Simulation summary

[DFT-PBEsol] calcite-type AlBO3, window: 770 1250: frequency of the most intense IR-active phonon from 770 to 1250 cm⁻¹ = 1243 1/cm, IIR of the most intense line in the range 770–1250 cm⁻¹ = 2164 km/mol per formula unit, integrated infrared intensity per unit volume over the 770–1250 cm⁻¹ region = 54.50 km/mol per Å³, fraction of the full-spectrum IR intensity in the strongest line between 770 and 1250 cm⁻¹ = 48 %, frequency of the highest optical mode at q = 0 neglecting LO–TO splitting = 1249 1/cm
[r2SCAN+U] MnF2 (P42/nmc): largest site-resolved magnetic moment = 4.31 μB, saturation magnetic polarisation Js = 0.00 T, energy gain of the FM state over the most stable alternative spin configuration = -8 meV per magnetic atom [expt.: MnF2 (rutile, P42/mnm): ordered moment 5 μB (for Mn)]